Calculated properties

WC gives Hg substituting for Cd (site 1 of 3) in Cd6ZnS7 (F222) (1 in 12) (remark: doubtful: it includes the strain energy of another functional's geometry) a substitutional energy of 0.92 eV. AM05 predicts that a La_Sc center in Rh4Sc (C2/m) (1 out of 6) (remark: doubtful: it includes the strain energy of another functional's geometry) has a substitutional energy of 1.65 eV.